Computed values

When Ag₂Zn₄AlGaO₈ (Amm2, No. 38) is calculated with r2SCAN meta-GGA, the directional harmonic mean hole mass ⟨1/m_h*⟩⁻¹ is 2.728 m0 and the ΔH_mix relative to AgZn₂AlO₄ (I4̄2m) and AgZn₂GaO₄ (I4̄2m) is 0.966 meV atom⁻¹.